## BeZn3Se3Te (Pmm2, no. 25)
PET-OMAD-S (machine-learned potential) results
lowest optical phonon frequency at Γ (imaginary shown as negative): 49.02 1/cm

## LiNa2CuO2 (I4/mmm, no. 139)
PET-MAD-S 1.6+D3(BJ) (machine-learned potential) results
lowest optical phonon frequency at Γ (imaginary shown as negative): 172.1 1/cm
directionally averaged lattice thermal conductivity κ_L at 300 K: 8.504 W/mK
lattice thermal conductivity perpendicular to the c axis at 300 K: 4.635 W/mK
c-axis phonon thermal conductivity κ_ph at T = 300 K: 16.24 W/mK
average κ_L at 300 K (isotopically pure): 8.607 W/mK

## Mo2AlC MAX phase
DFT (PBEsol) results
lowest optical phonon frequency at Γ (imaginary shown as negative): 79.17 1/cm

## Ba2SrPbPt2O6 (Cm, no. 8)
SevenNet-l3i5 (machine-learned potential) results
lowest optical phonon frequency at Γ (imaginary shown as negative): -36.82 1/cm